Computed values

r2SCAN+rVV10 run on orthorhombic GdK3P2 (space group Ibam) finished: T_MFA = 7.2 K, ΘCW = 7.2 K, magnon bandwidth = 1.1 meV
r2SCAN run on KSr2IO6 (space group P21/c) finished: Sr quadrupolar coupling magnitude = 42.4 MHz, Sr NQR frequency ν_NQR (highest line) = 6.51 MHz, EFG tensor eigenvalue Vzz for I = 1.05 ×10²¹ V/m², asymmetry parameter η of the I EFG tensor = 0.59, I quadrupolar coupling magnitude = 17.5 MHz, I NQR frequency ν_NQR (highest line) = 4.96 MHz
r2SCAN run on monoclinic CsC4O2N2H3S (space group C2/m) finished: ΔEf = -0.60 eV per atom
r2SCAN run on tetragonal CoNi3Sc2Si4 (space group P-4m2) finished: compression modulus = 158 GPa